{"compound": "Ti₆SnN", "space_group": "No. 166", "method": "r2SCAN", "interband ε2 (3 eV)": 12, "interband ε2 (5 eV)": 8.2}
{"compound": "Sc₂Pt₃Si₂", "space_group": "No. 55", "method": "r2SCAN", "interband ε2 (3 eV)": 14, "interband ε2 (5 eV)": 11}
{"compound": "TaV2Fe3", "space_group": "P4/mmm", "method": "r2SCAN", "interband ε2 (3 eV)": 22, "interband ε2 (5 eV)": 9.9}
{"compound": "Pd₉AuIn₂", "space_group": "No. 123", "method": "r2SCAN", "interband ε2 (0.5 eV)": 144, "interband ε2 (0.75 eV)": 64, "interband ε2 (1 eV)": 38, "interband ε2 (1.25 eV)": 29, "interband ε2 (1.5 eV)": 23, "interband ε2 (2 eV)": 17}
{"compound": "Pd2RhS4", "space_group": "Imma", "method": "r2SCAN", "interband ε2 (0.5 eV)": 22, "interband ε2 (0.75 eV)": 20, "interband ε2 (1 eV)": 22, "interband ε2 (1.25 eV)": 25, "interband ε2 (1.5 eV)": 20, "interband ε2 (2 eV)": 16}
{"compound": "NbAg₂Au₈", "space_group": "No. 12", "method": "r2SCAN", "interband ε2 (3 eV)": 12, "interband ε2 (5 eV)": 5.7}
{"compound": "tetragonal WSi2", "space_group": "I4/mmm", "method": "r2SCAN", "interband ε2 (0.5 eV)": 1.7, "interband ε2 (0.75 eV)": 1.7, "interband ε2 (1 eV)": 2.2, "interband ε2 (1.25 eV)": 3.1, "interband ε2 (1.5 eV)": 5.7, "interband ε2 (2 eV)": 7.3}
{"compound": "Cu₂In₂Sn", "space_group": "No. 15", "method": "r2SCAN", "interband ε2 (0.5 eV)": 127, "interband ε2 (0.75 eV)": 86, "interband ε2 (1 eV)": 70, "interband ε2 (1.25 eV)": 59, "interband ε2 (1.5 eV)": 47, "interband ε2 (2 eV)": 27}
{"compound": "La2Ru3RhSi4", "space_group": "P-4m2", "method": "r2SCAN", "interband ε2 (3 eV)": 10, "interband ε2 (5 eV)": 9.8}
{"compound": "YIrSi", "space_group": "No. 14", "method": "r2SCAN", "interband ε2 (3 eV)": 14, "interband ε2 (5 eV)": 8.4}
{"compound": "LiY₄Ru₃", "space_group": "No. 123", "method": "r2SCAN", "interband ε2 (0.5 eV)": 49, "interband ε2 (0.75 eV)": 35, "interband ε2 (1 eV)": 24, "interband ε2 (1.25 eV)": 21, "interband ε2 (1.5 eV)": 22, "interband ε2 (2 eV)": 18}
{"compound": "YFeAl₅", "space_group": "No. 123", "method": "r2SCAN", "interband ε2 (3 eV)": 17, "interband ε2 (5 eV)": 10}
{"compound": "Zr₄ZnAlC₂", "space_group": "No. 187", "method": "r2SCAN", "interband ε2 (3 eV)": 14, "interband ε2 (5 eV)": 9.3}
{"compound": "SrNiIrZn", "space_group": "No. 160", "method": "r2SCAN", "interband ε2 (3 eV)": 16, "interband ε2 (5 eV)": 3.6}
{"compound": "Ba₃Al₂Ge₄", "space_group": "No. 12", "method": "r2SCAN", "interband ε2 (0.5 eV)": 13, "interband ε2 (0.75 eV)": 9.2, "interband ε2 (1 eV)": 7.0, "interband ε2 (1.25 eV)": 8.2, "interband ε2 (1.5 eV)": 13, "interband ε2 (2 eV)": 17}
{"compound": "CaPd₄ZnGa₂", "space_group": "No. 166", "method": "r2SCAN", "interband ε2 (3 eV)": 6.8, "interband ε2 (5 eV)": 5.7}
{"compound": "La₂AgIn₂", "space_group": "No. 12", "method": "r2SCAN", "interband ε2 (3 eV)": 8.2, "interband ε2 (5 eV)": 7.3}
{"compound": "ZrCoAl₃", "space_group": "No. 62", "method": "r2SCAN", "interband ε2 (3 eV)": 17, "interband ε2 (5 eV)": 11}
{"compound": "Ba₃Y₃ScTe₈", "space_group": "No. 166", "method": "r2SCAN+rVV10", "interband ε2 (3 eV)": 4.0, "interband ε2 (5 eV)": 8.0}
{"compound": "NiPdGe2", "space_group": "P21/m", "method": "r2SCAN", "interband ε2 (0.5 eV)": 48, "interband ε2 (0.75 eV)": 28, "interband ε2 (1 eV)": 24, "interband ε2 (1.25 eV)": 24, "interband ε2 (1.5 eV)": 24, "interband ε2 (2 eV)": 22}
{"compound": "Mg₄Pd₅Sn₆", "space_group": "No. 160", "method": "r2SCAN", "interband ε2 (0.5 eV)": 89, "interband ε2 (0.75 eV)": 36, "interband ε2 (1 eV)": 20, "interband ε2 (1.25 eV)": 13, "interband ε2 (1.5 eV)": 8.9, "interband ε2 (2 eV)": 7.8}
{"compound": "Zr₄SiAs", "space_group": "No. 124", "method": "r2SCAN", "interband ε2 (3 eV)": 15, "interband ε2 (5 eV)": 11}
{"compound": "LaBiSb", "space_group": "No. 64", "method": "r2SCAN+rVV10", "interband ε2 (3 eV)": 15, "interband ε2 (5 eV)": 8.9}
{"compound": "LaNiPdP₂", "space_group": "No. 129", "method": "r2SCAN", "interband ε2 (0.5 eV)": 51, "interband ε2 (0.75 eV)": 36, "interband ε2 (1 eV)": 35, "interband ε2 (1.25 eV)": 21, "interband ε2 (1.5 eV)": 14, "interband ε2 (2 eV)": 16}
{"compound": "Sc₄AuC₂S", "space_group": "No. 187", "method": "r2SCAN", "interband ε2 (3 eV)": 12, "interband ε2 (5 eV)": 7.0}
{"compound": "La₃Pt₇Cu₂", "space_group": "No. 166", "method": "r2SCAN", "interband ε2 (0.5 eV)": 74, "interband ε2 (0.75 eV)": 49, "interband ε2 (1 eV)": 40, "interband ε2 (1.25 eV)": 36, "interband ε2 (1.5 eV)": 33, "interband ε2 (2 eV)": 21}
{"compound": "La₂PtAl", "space_group": "No. 38", "method": "r2SCAN", "interband ε2 (0.5 eV)": 71, "interband ε2 (0.75 eV)": 49, "interband ε2 (1 eV)": 36, "interband ε2 (1.25 eV)": 29, "interband ε2 (1.5 eV)": 25, "interband ε2 (2 eV)": 18}
{"compound": "Pt₁₂In₃Ga", "space_group": "No. 123", "method": "r2SCAN", "interband ε2 (0.5 eV)": 28, "interband ε2 (0.75 eV)": 29, "interband ε2 (1 eV)": 29, "interband ε2 (1.25 eV)": 24, "interband ε2 (1.5 eV)": 26, "interband ε2 (2 eV)": 41}
{"compound": "PdCu₄Al₅", "space_group": "No. 123", "method": "r2SCAN", "interband ε2 (3 eV)": 13, "interband ε2 (5 eV)": 5.6}
{"compound": "Sr₂Ag₂Ge", "space_group": "No. 15", "method": "r2SCAN", "interband ε2 (0.5 eV)": 26, "interband ε2 (0.75 eV)": 35, "interband ε2 (1 eV)": 38, "interband ε2 (1.25 eV)": 35, "interband ε2 (1.5 eV)": 27, "interband ε2 (2 eV)": 17}
{"compound": "Sc₆AsP₂Se₃", "space_group": "No. 12", "method": "r2SCAN", "interband ε2 (3 eV)": 7.9, "interband ε2 (5 eV)": 9.8}
{"compound": "Ag3Hf3S8", "space_group": "R-3m", "method": "r2SCAN", "interband ε2 (3 eV)": 10, "interband ε2 (5 eV)": 5.0}